Simulation summary

- a-Si₃N₄ with an areal density of 4.3 per nm² for NH₂ and 4.3 per nm² for NH, reaction N-H* + HfCp(NMe2)3 → N-Hf(C5H5)(NMe2)2* + HNMe2 (HfCp(NMe2)3 = (cyclopentadienyl)tris(dimethylamido)hafnium) at a full inhibitor layer of butyltrihydroxysilane (bound by Si(nBu)(OH)3 + NH2* → SiC4H11O3* + NH3; 3.4 per nm²), less one molecule per cell,, 1.16 nm² cell: r²SCAN+rVV10 (remark: not checked against measurements; its edge-sharing tetrahedra may be unusually reactive; one patch of a glass that a learned potential made; the reference layer relaxed to a lower form; the slab has a lower form) reaction energy with the products still adsorbed, referenced to the separated reactants 1.04 eV, overall energy change of reaction from isolated reactants to isolated products 0.75 eV
- the reaction dmap* → CH3N(CH3)CH2C(CH3)O* + H* on Ni/Si-terminated NiSi(111), dmap: 1-dimethylamino-2-propoxide: r²SCAN+rVV10//rev-vdW-DF2 (remark: not checked against measurements) ΔrE for separately adsorbed species -0.51 eV